| compound | system | theory | remark | result |
|---|---|---|---|---|
| the gas-phase oxidative addition MoI4 + N2H4 → Mo(NH2)2I4 | - | ωB97M-V//ωB97X-D3(BJ) | this method missed its lab check on activation energies; a lower saddle may exist | enthalpy change from the isolated reactants to the transition state of step 2 of 2 on the S = 1 surface at 298 K 78.2 kJ mol⁻¹ |
| gas-phase protolysis Sc(Me-amd)Cp2 + HCl → ScCp2Cl + HMe-amd | HMe-amd: N,N'-dimethylacetamidine, Me-amd: N,N'-dimethylacetamidinate | ωB97M-V//ωB97X-D3(BJ) | this method missed its lab check on activation energies | 298 K enthalpy of the transition structure for elementary step 1 of 2 on the singlet PES relative to infinitely separated reactants -38.1 kJ mol⁻¹ |